Computed values

DFT-HSE06 gives ordered Ca$_{0.5}$Sr$_{0.5}$F in R$\bar{3}$m, rhombohedral an elastic-constant Debye temperature T$_D$ of 262.6 K.
DFT-PBEsol gives Zn5In2S8 in I-4m2 an elastic-constant Debye temperature T$_D$ of 305.5 K.
DFT-r2SCAN predicts that Rb2KNbO4 in I-42m has an elastic-constant Debye temperature T$_D$ of 182.8 K.
DFT-PBEsol predicts that Hf$_2$BSe in R3m, rhombohedral has an elastic-constant Debye temperature T$_D$ of 393.6 K.
DFT-PBEsol gives Cd$_2$Zn$_5$Te$_7$ in R3m, rhombohedral an elastic-constant Debye temperature T$_D$ of 200.2 K.
DFT-PBEsol gives In$_4$NPSb$_2$ in I$\bar{4}$, tetragonal an elastic-constant Debye temperature T$_D$ of 235.6 K.
DFT-r2SCAN gives Mg2VO3 in C2/m an elastic-constant Debye temperature T$_D$ of 842.0 K.
DFT-PBEsol gives CaNb$_2$O$_6$ in C2/m, monoclinic an elastic-constant Debye temperature T$_D$ of 470.3 K.
DFT-PBEsol gives LaBi$_4$AgS$_8$ in R3m, rhombohedral an elastic-constant Debye temperature T$_D$ of 145.7 K.
DFT-PBEsol predicts that CsRb$_2$At$_3$ in P$\bar{3}$m1, trigonal has an elastic-constant Debye temperature T$_D$ of 84.15 K.
DFT-PBEsol gives SrCu$_2$Zn in R$\bar{3}$m, rhombohedral an elastic-constant Debye temperature T$_D$ of 256.5 K.
DFT-PBEsol gives KGaTe$_2$ in I4/mcm, tetragonal an elastic-constant Debye temperature T$_D$ of 169.9 K.
DFT-PBEsol predicts that CsNaAuBi in Ama2, orthorhombic has an elastic-constant Debye temperature T$_D$ of 97.60 K.
DFT-PBEsol predicts that Zr3MoW2Si3 in Amm2 has an elastic-constant Debye temperature T$_D$ of 422.8 K.
DFT-PBEsol gives Ca$_2$GaSbO$_6$ in C2/m, monoclinic an elastic-constant Debye temperature T$_D$ of 546.2 K.
DFT-PBEsol gives Ba$_2$Ca$_2$SbTe$_2$Cl in I4/mmm, tetragonal an elastic-constant Debye temperature T$_D$ of 203.1 K.
PET-MAD-S 1.6 (machine-learned potential) predicts that CsRbLi2Hg2Te4 in Cmm2 has an elastic-constant Debye temperature T$_D$ of 117.3 K.
PET-MAD-S 1.6 (machine-learned potential) gives ordered In$_{0.5}$Ga$_{0.5}$Sb in Pmc2$_1$, orthorhombic an elastic-constant Debye temperature T$_D$ of 216.9 K.
DFT-PBEsol gives hcp Ca in P63/mmc an elastic-constant Debye temperature T$_D$ of 232.1 K. Experimentally, Ca (fcc, Fm-3m) has a Debye temperature of 234 K (0 K, calorimetric).
DFT-HSE06 predicts that Ba2Zn2OSe2F2 in I4/mmm has an elastic-constant Debye temperature T$_D$ of 274.6 K.
DFT-r2SCAN gives PbHg$_2$MgTe$_2$S$_2$ in C2, monoclinic an elastic-constant Debye temperature T$_D$ of 124.7 K.
rVV10 predicts that Pt$_3$Se$_4$Te$_2$ in C2/m, monoclinic has an elastic-constant Debye temperature T$_D$ of 205.3 K.
DFT-PBEsol predicts that TaNbWSi$_6$ in Fmm2, orthorhombic has an elastic-constant Debye temperature T$_D$ of 608.4 K.
MACE-MPA-0 (machine-learned potential) predicts that W$_8$Al$_3$C in P422, tetragonal has an elastic-constant Debye temperature T$_D$ of 344.5 K.